DFT results

bilayer of a-HfO2 on top of a-InGaZn4O7, Hf atom (bonded to 6 O at 1.92 to 2.41 Å; 2.5 Å from the defect's centre; 0.6 Å into the amorphous HfO2 from the interface) at an O vacancy with added NH (charge +6; 1.6 Å into the amorphous InGaZn4O7 from the interface) in a stack by PBEsol ΔSCF on HSE06 geometries (remark: atoms' shifts narrowly missed their lab check; one small model of the interface; includes a wider rearrangement of the stack; an unsure alignment; atoms move off their sites; the passivant doesn't stay bonded at the defect; the frozen core made Hf's shifts 21% too large in test molecules) → Hf 4f core-electron binding energy shift (ΔCEBE), zeroed at the interior average of the amorphous HfO2 film without the defect 0.35 eV, Hf 4f binding energy shift due to initial-state effects, relative to the line averaged over the interior of the amorphous HfO2 before the defect is introduced 0.32 eV, final-state term in ΔEB(Hf 4f), taking the interior mean of the defect-free amorphous HfO2 as zero 0.03 eV
α-Al2O3 in R-3c, rhombohedral, hafnium-oxygen pair (Hf_Al–O_i), charge -1, atom: Hf with 7 O at 1.98 to 2.23 Å, part of the defect by PBEsol ΔSCF on r²SCAN geometries (remark: such values missed their lab check, which had only other elements; the frozen core may make Hf's shifts 10 to 20% too large) → Hf 4f core-level shift with respect to Hf_Al in the +1 charge state -1.66 eV